Simulation summary

| Compound | Case | Theory | Work function (7.5 per nm²) [eV] | Mean Bader charge per adsorbate (7.5 per nm²) [e] | Work function (9.4 per nm²) [eV] | Mean Bader charge per adsorbate (9.4 per nm²) [e] | Work function (11.2 per nm²) [eV] | Mean Bader charge per adsorbate (11.2 per nm²) [e] |
|---|---|---|---|---|---|---|---|---|
| SiH* adlayer on hexagonal MoSi2(10-11) (Si termination) | surface cell area 1.07 nm² | rev-vdW-DF2 | 4.33 | -0.01 | 4.46 | 0.00 | 4.32 | -0.01 |